Calculated properties

Compound & Space group & System & Functional & Result \\
\hline
ZrMoSeTe3 & P3m1 & - & r2SCAN+SOC & DOS within ~0.2 eV of EF 0.259 states/eV per atom \\
Ir2TiAl4 & R-3m & constrained to the Ir2CuAl4 lattice & r2SCAN & DOS within ~0.2 eV of EF 0.290 states/eV per atom \\
ZrMoAl6 & P4/mmm & - & r2SCAN+rVV10 & DOS within ~0.2 eV of EF 0.297 states/eV per atom \\
Sr2CuZn & R3m & uniaxial strain ∥ [11-20]: +3.6% & HSE06 & DOS within ~0.2 eV of EF 0.604 states/eV per atom; avg. Fermi velocity vF 5.729 10⁵ m/s \\
V3Zn4 & P6/mmm & - & PBEsol & DOS within ~0.2 eV of EF 0.630 states/eV per atom \\
TiS & P-6m2 & +0.75% shear, axes [1-100] and [0001] & PBEsol & DOS within ~0.2 eV of EF 0.189 states/eV per atom; avg. Fermi velocity vF 2.223 10⁵ m/s; elastic strain energy 0.401 meV per atom; tangential stress 1.201 GPa \\
MgLa2Y & P4mm & under biaxial strain of +1.6% in the (001) plane, other dimensions fixed & LDA & DOS within ~0.2 eV of EF 1.237 states/eV per atom; avg. Fermi velocity vF 2.887 10⁵ m/s; elastic strain energy 3.157 meV per atom; average of the two in-plane principal stresses (tension taken as positive) 1.167 GPa \\
GeSiC & P3m1 & at 1.5 GPa & LDA & DOS within ~0.2 eV of EF 0.180 states/eV per atom \\
PtRh2Al4 & Cmmm & - & rSCAN & DOS within ~0.2 eV of EF 0.310 states/eV per atom \\
CdPt5As & P4/mmm & - & r2SCAN & DOS within ~0.2 eV of EF 0.411 states/eV per atom \\
TiFe3Al2 & P4/mmm & - & PBEsol+SOC & DOS within ~0.2 eV of EF 0.978 states/eV per atom; maximum atom-resolved spin moment 0.930 μ_B; largest magnitude of the atomic orbital moment μL 0.052 μ_B \\
Sr2NiZnN & P4/mmm & - & HSE06 & DOS within ~0.2 eV of EF 0.622 states/eV per atom; modulus of rigidity (Hill average) 22.20 GPa; Young's modulus (Voigt–Reuss–Hill average) 59.04 GPa; single-crystal elastic constant C11 94.52 GPa; single-crystal elastic constant C12 14.23 GPa; single-crystal elastic constant C13 49.71 GPa \\
PtPdPb & C2/m & - & optPBE-vdW & DOS within ~0.2 eV of EF 0.377 states/eV per atom \\
GaCuOS & R-3m & - & HSE06 & DOS within ~0.2 eV of EF 0.056 states/eV per atom \\
PdAlF6 & C2/m & - & LDA & DOS within ~0.2 eV of EF 0.731 states/eV per atom \\
ScIrCoO6 & P312 & constrained to the LaIrCoO6 lattice & LDA & DOS within ~0.2 eV of EF 0.890 states/eV per atom; spin polarization P close to the Fermi level 4.28 %; maximum atom-resolved spin moment 0.687 μ_B \\